Computed values

Crystal	System	Functional	Remark	Result
N_O point defect close to the interface of amorphous HfO2 on amorphous InGaZn4O7	distance to interface 2 = 1.7 Å, in a-HfO2, Hf coordination number 3	HSE06	one site in one model; a metastable level; includes a wider rearrangement of the stack; not converged with the cell's size; its depth differs with its charge; this method missed its lab check	transition level above valence band of amorphous HfO2 (+2/+1) 1.65 eV; transition level below conduction band of amorphous HfO2 (+2/+1) 3.90 eV
interstitial oxygen near the interface between amorphous HfO2 and the underlying amorphous Al2O3	within the a-Al2O3 film, 1.9 Å away from interface no. 1, (1 Al, 2 Hf)-coordinated at net charge +2, (2 Al, 1 Hf)-coordinated at net charge -2	HSE06	one site in one model; the defect moves or rebonds away from this site; not converged with the cell's size; its depth differs with its charge; this method missed its lab check	transition level above valence band of amorphous HfO2 (0/-2) 2.51 eV; transition level below conduction band of amorphous HfO2 (0/-2) 3.04 eV; transition level above valence band of amorphous Al2O3 (0/-2) 2.60 eV; transition level below conduction band of amorphous Al2O3 (0/-2) 2.84 eV
interstitial O near the interface of HfO2 on Ge(001)	1.1 Å into the Ge from interface 1, the upper (001) face of Ge against HfO2, bonded to 2 Ge at charge +2, bonded to 1 Ge + 1 Hf at charge -2	HSE06	one site in one model; one charge is only metastable; includes a wider rearrangement of the stack; its rebonding leaves an atom further out short of a bond; not converged with the cell's size; its depth differs with its charge; this method missed its lab check	transition level above valence band of amorphous HfO2 (0/-2) 2.95 eV; transition level below conduction band of amorphous HfO2 (0/-2) 2.61 eV
O vacancy with added H and F near the interface of amorphous HfO2 on amorphous SiO2	distance from interface 1 into the amorphous HfO2: 1.2 Å	r²SCAN	one site in one model; a metastable level in HSE06; the same calculation in HSE06 missed its lab check	transition level above valence band of amorphous HfO2 (+2/+1) 3.75 eV; transition level above valence band of amorphous HfO2 (+1/0) 1.15 eV